Simulation summary

Crystal; Symmetry; Case; Functional; Remark; Result
cubic La4MgCo(100) surface; #216; terminated by half a layer of Mg over 2 Co; r²SCAN; -; vacuum work function 3.18 eV
cubic Hf2C; #227; isolated Bi solute atom; r²SCAN; "it replaces Hf; with a chemical potential of 0.0 eV for the replaced atom"; heat of solution with respect to the pure elemental solute 4.05 eV